Computed values

1. Sn2Y4N [I4/mmm, No. 139]: r²SCAN interband ε2 at 3 eV 8.6, interband ε2 at 5 eV 8.7
2. Al3PtU2 [P63/mmc, No. 194]: r²SCAN total DOS at the Fermi energy calculated with SOC 1.13 per eV per atom
3. CaNi2O4 [P2/c]: r2SCAN+U Weiss constant θ 10 K
4. In6PdSr2 [P-3m1, No. 164]: r²SCAN minimum palladium–indium bond distance d_min 2.79 angstrom, minimum strontium–indium bond distance d_min 3.43 angstrom
5. AgBiOTe [P4/nmm]: r²SCAN mn* parallel to the (001) plane 0.13 m_0, electron effective mass along c 5.1 m_0
6. Rh2MnAs [Immm, No. 71]: r²SCAN mean Bader effective charge QB of Mn 0.89 e, mean Bader effective charge QB of Rh -0.42 e, mean Bader effective charge QB of As -0.04 e
7. Ga15InMg4 [P4/mmm, No. 123]: r²SCAN interband ε2 at 3 eV 6.5, interband ε2 at 5 eV 1.6
8. In3AuAgPtY3 [P-6, No. 174]: r²SCAN reflectance trough wavelength 450 nm, R_min at the reflectivity dip 46 %
9. Np2MnCuO8 [P-1, No. 2]: r2SCAN+U mean Bader effective charge QB of Cu 1.28 e, mean Bader effective charge QB of Mn 1.87 e, mean Bader effective charge QB of Np 2.80 e, mean Bader effective charge QB of O -1.09 e
10. BiRh3Ca2 [R-3m, No. 166]: r²SCAN free-carrier plasma frequency 3.47 eV, RMS Fermi velocity 4.25 ×10⁵ m/s, product of electrical resistivity ρ and carrier mean free path λ 18.6 ×10⁻¹⁶ Ω m², min. plasma freq. 3.10 eV, max. plasma freq. 4.11 eV, ρλ product along the best axis 15.5 ×10⁻¹⁶ Ω m²
11. RuHfCaO6 [P-31c, No. 163]: r²SCAN avg. spin mag. moment per Ru (own + induced) 1.98 μ_B
12. ZrAl2Sr3O8 [P-3m1, No. 164]: r²SCAN formation energy from the elements -3.31 eV per atom
13. Ba2Sr2Y2Cu6O13 [Fmm2]: r²SCAN 44 component of the elastic stiffness tensor in Voigt notation 37.7 GPa, 55 component of the elastic stiffness tensor in Voigt notation 26.7 GPa, 66 component of the elastic stiffness tensor in Voigt notation 82.8 GPa
14. Al2AuCu2PtSc2 [P-4m2, No. 115]: r²SCAN interband ε2 at 0.5 eV 32, interband ε2 at 0.75 eV 11, interband ε2 at 1 eV 28, interband ε2 at 1.25 eV 39, interband ε2 at 1.5 eV 26, interband ε2 at 2 eV 11
15. CuCsF6 [R-3m, No. 166]: r²SCAN minimum copper–fluorine bond distance d_min 1.76 angstrom, minimum cesium–fluorine bond distance d_min 3.06 angstrom
16. C8H13NO3S [P21]: r2SCAN+rVV10 hole effective mass along a 9.0 m_0